DFT results

[BSE on r2SCAN] BiLuO3 (R3c): X-ray linear dichroism (XLD) at the oxygen K edge = 0.54 Mb, Bethe-Salpeter exciton binding energy E_b of the first O 1s absorption peak = 0.3 eV